Computed values

Within HSE06 hybrid DFT, interstitial Al in alpha-Al2O3 (space group R-3c) (charge -2, spin 1/2, about C3 symmetry, nucleus: O with 3 Al at 1.75 to 1.80 Å, 2.96 Å from the atom with the most spin, mean of 3 alike) (remark: the state is in doubt) is found to have an isotropic ¹⁷O hyperfine coupling a of -40.9 MHz, an axial ¹⁷O hyperfine coupling b (A∥ = a + 2b) of -7.06 MHz, a net spin on the atom (in its Voronoi cell) of 0.049 electrons, a net s spin on the atom (in its PAW sphere) of 0.005 electrons and a net p spin on the atom (in its PAW sphere) of 0.030 electrons.
Within transition-state theory on optB88-vdW//r2SCAN+rVV10, the reaction Hf(OtBu)4 → C16H35HfO4* + H* (by C-H scission; Hf(OtBu)4 = tetrakis(tert-butoxo)hafnium) at a full inhibitor layer of pyridine (bound by pyridine → pyridine*; 2.5 per nm²) on bare Ru(0001) (1.57 nm² cell, gas at 10 Pa) (remark: not checked against measurements; the inhibitors move aside, over an unknown barrier; with estimated vibrations) is found to have a Arrhenius activation energy of the reaction from the adsorbed state (250 °C) of 1.94 eV, a log10 of the rate constant of the reaction from the adsorbed state in s⁻¹ (250 °C) of -7.3, a log10 of the reverse rate constant in s⁻¹ (250 °C) of 6.5 and a log10 of the reaction probability per collision (250 °C) of -15.7.
An iron-on-silicon substitution in alpha-quartz silica (space group P3₂21, #154) (total magnetic moment 3 μB for q = +1 and 4 μB for q = 0) was studied in HISS (remark: such values missed their lab check), where its vertical emission energy if radiative (electron capture at charge +1) equals 6.96 eV and its vertical photoionization energy (hole release from charge +1) equals 2.02 eV.
The (111) CTB in aluminum arsenide (AlAs) (space group F4̄3m, #216) (rotation twin, electron density of 2×10²⁰ /cm³ in the conduction band) was studied in r2SCAN meta-GGA, where its expansion normal to the fault equals 0.01 Å.
Within B3LYP-D4/C-PCM, the second transition state in the aqueous cleavage of the Si-Si bond of SiH2-Si on an edge of a ten-atom cage cut from silicon and capped with H, as on a (100) face (a cluster model of silicon) by water (3 further explicit waters, in pure water, direct path with no adduct; at this point: 2 H transfers) is found to have a Si-Si distance (bond to the leaving group) of 4.212 Å and a magnitude of the imaginary frequency of 1114 cm-1.
Within HSE06 on r2SCAN geometries, an O atom (bonded to 2 In and 2 Zn; 3.70 Å from the defect) at an O vacancy (charge +2; the missing O was bonded to 1 In, 1 Ga and 1 Zn; nearest metals Ga at 2.2 Å, In at 2.3 Å, Zn at 2.3 Å, Zn at 2.7 Å and Zn at 3.2 Å) in amorphous InGaZnO4 (cooled at 3 K/ps) (remark: such values missed their lab check; a learned potential made the glass) is found to have a quadrupole coupling C_Q of ¹⁷O of 2.21 MHz.
a proton bound to O at the 180° domain wall on (11-20) in R3c LiTaO3 (Y wall, defect charge +1, fractional position (0.625, 0.875, 0.25) in the non-polar parent's rhombohedral cell, areal density one defect per 81 Å²) was studied in HSE06 on r2SCAN+rVV10 geometries (remark: not checked against measurements; the defect changes its form as the wall passes; uncorrected for its images' field, which can attract the wall), where its barrier for the wall to step through the defect (easier direction) equals 0.074 eV, its barrier for the wall to step through the defect (harder direction) equals 0.103 eV, its highest overall climb for the wall to pass the defect (easier direction) equals 0.542 eV and its highest overall climb for the wall to pass the defect (harder direction) equals 0.576 eV.
the fcc Ir(001)/F/fcc Ir(001) junction with 6.8 F atoms per nm² (stacking from bottom to top, close-packed rows parallel) was studied in PBEsol with spin–orbit coupling + Landauer transport (remark: the same calculation in r2SCAN missed its lab check on sharp joins of pure metals; an idealized interface; a lower structure may exist), where its specific resistance equals 0.629 fΩ m², its mean electron reflection probability equals 54.9 % and its Landauer conductance per area equals 0.8737 ×10¹⁵ S/m².
A Mo atom (bonded to 1 O at 2.29 Å, 8 Mo at 2.52 to 3.15 Å and 1 Si at 2.60 Å; in the electrode's outer plane) in a stack of amorphous SiO₂ layer between (110)-oriented molybdenum electrodes with an additional 1.8 oxygen atoms per square nanometre was studied in r2SCAN ΔSCF (remark: atoms' shifts narrowly missed their lab check; one small model of the interface; the stack has a lower, rebuilt form), where its core-level Mo 3d5/2 binding energy (from the Fermi level, calibrated to one measured line) equals 227.97 eV and its core-level Mo 3d binding-energy shift (relative to the mean line inside the electrode) equals -0.10 eV.
Au (single atom) / free-standing 1L h-BN with divacancy was studied in RPBE on r2SCAN+rVV10 geometries (remark: the same calculation in r2SCAN+rVV10 missed its lab check), where its binding energy (at its deepest site, against the free atom, positive if bound) equals 4.51 eV, its energy relative to the free atom (at the transition state for passing through) equals -4.29 eV, its energy relative to an adatom on the pristine sheet (at its deepest site) equals -4.70 eV and its energy relative to an adatom on the pristine sheet (at the transition state for passing through) equals -4.48 eV.
Within r2SCAN+rVV10, Mo(CO)₆ adsorption on Si(100)-2×1 with a single H on each atom of every dimer (not dissociated, surface concentration 0.85E14 cm-2) is found to have a deformation energy of the surface of 0.01 eV, a deformation energy of the adsorbate of 0.01 eV, an interaction energy of the deformed adsorbate and surface of -0.43 eV and a nonlocal dispersion term of the adsorption energy of -0.35 eV.
Within transition-state theory on r2SCAN+rVV10, the reaction O-H* + Ru(cymene)(chd) → O-Ru(cymene)(chd·H)* (Ru(cymene)(chd) = (1,3-cyclohexadiene)(p-cymene)ruthenium) on amorphous TiO₂ with 4.1 OH/nm² (10 Pa gas pressure, 1.46 nm² cell) (remark: this method missed its lab check on sticking probabilities; a lower path may exist; one patch of a glass that a learned potential made; the product can fall back, so it assumes a further step that takes 1 s) is found to have a log10 of the net rate per site in s⁻¹, ignoring competing reactions (150 °C) of 3.3, a log10 of the net rate per site in s⁻¹, ignoring competing reactions (250 °C) of -0.3, a log10 of the net rate per site in s⁻¹, ignoring competing reactions (350 °C) of -2.9 and a log10 of the net rate per site in s⁻¹, ignoring competing reactions (450 °C) of -4.7.
Within r2SCAN meta-GGA, a Zn atom (neighbours O at 1.93, 1.95, 1.97 and 2.07 Å; nearest metal Zn at 2.77 Å; 2.82 Å from the defect) at an O vacancy (charge +1; the missing O was bonded to 1 Ga and 2 Zn; nearest metals Zn at 1.7 Å, Zn at 1.8 Å, Ga at 2.5 Å, Zn at 2.7 Å and Zn at 2.8 Å) in amorphous Ga-Zn-O with Ga:Zn = 1:5 (remark: a learned potential made the glass; this form is never the stable one in HSE06) is found to have a net s spin on the atom (in its PAW sphere) of -0.003 electrons, a net p spin on the atom (in its PAW sphere) of -0.002 electrons and a net d spin on the atom (in its PAW sphere) of 0.010 electrons.
Within CCSD(T)//ωB97X-D3(BJ), the TiH⁺ + O + 2e⁻ channel in electron ionization of gaseous Ti(O)H (remark: not checked against measurements; some of this molecule's thresholds have a large triples correction) is found to have a thermochemical threshold energy at 0 K of 13.82 eV.
Within ωB97M-V//r2SCAN+rVV10, tetrakis(tert-butoxo)hafnium adsorbed on a full inhibitor layer of (dimethylamino)trimethylsilane (bound by SiMe3(NMe2) + H* → SiC3H9* + C2H7N; 2.5 per nm²) on amorphous HfO₂ with 6.7 OH/nm² (1.19 nm² of surface per supercell) (remark: not checked against measurements; crowded by its periodic images; one patch of a glass that a learned potential made) is found to have a molecular adsorption energy (negative if bound) of -1.14 eV.
Within scalar-relativistic Hartree-Fock, an isolated system of one neutral yttrium atom and one neutral niobium atom (lowest-energy spin-unrestricted solution found) (remark: unlike r2SCAN's) is found to have a net number of unpaired spins (2 Å apart) of 4 and a net number of unpaired spins (2.2 Å apart) of 6.